Calculated properties

| Formula | Symmetry | Method | ΔE_f [eV per atom] | observed |
|---|---|---|---|---|
| Ir2ZnAl | Fm-3m | DFT (r2SCAN) | -0.68 | - |
| GaTe4(NH2) | P1 | HSE06+D3 | -0.26 | - |
| NaNbBr2Cl6 | P-1 | r2SCAN+rVV10 | -1.34 | - |
| YPt2In7 | I4/mmm | DFT (r2SCAN) | -0.59 | - |
| SrCaPt | Pnma | DFT (r2SCAN) | -0.78 | - |
| BaTb2MgO5 | Pnma | DFT (r2SCAN) | -3.44 | - |
| KTaSiO5 | Pba2, #32 | DFT (r2SCAN) | -2.97 | - |
| Al3PS3 | Cm, #8 | optB86b-vdW | -0.98 | - |
| Cs2NaAlBr6 | Fm-3m | r2SCAN+U | -1.72 | - |
| Mg5HgGa3Al | R3m, #160 | DFT (r2SCAN) | -0.09 | - |
| MgCoRh2 | Fm-3m, #225 | DFT (r2SCAN) | -0.21 | - |
| Cs2K2CdP2 | R-3m, #166 | r2SCAN+rVV10 | -0.46 | - |
| Ba3Ge4Te | I4/mcm, #140 | DFT (r2SCAN) | -0.97 | - |
| Li2MgAl | F-43m | DFT (r2SCAN) | -0.12 | - |
| alpha-tin monoselenide | Pnma, #62 | rev-vdW-DF2 | -0.47 | formation enthalpy = -21.7 kcal/mol, or -0.471 eV/atom (298 K, hot-zone calorimetry) |
| CaZnTi2O6 | R3 | DFT (r2SCAN) | -3.00 | - |